DFT results

Calculations on ordered In₀.₅Ga₀.₅S (C2/c, monoclinic) with MACE-MPA-0 (machine-learned potential) yield a lowest optical phonon frequency at Γ (imaginary shown as negative) of 31.91 cm-1.
Calculations on NaAgO2 (C2/c) with r²SCAN+D3(BJ) yield a lowest optical phonon frequency at Γ (imaginary shown as negative) of 112.5 cm-1, a ⟨ε∞⟩ of 4.800 and a mean long-wavelength refractive index of 2.191.
Calculations on KHS (P21/m) with DFT-PBEsol (remark: without LO-TO splitting) yield a highest phonon wavenumber at q = 0 (without LO–TO splitting) of 2551 cm-1.
Calculations on Hg₂CdBeTe₄ (P-42m, tetragonal) with DFT-PBEsol (remark: doubtful) yield a c-axis phonon thermal conductivity κph at T = 300 K of 1.513 W m⁻¹ K⁻¹.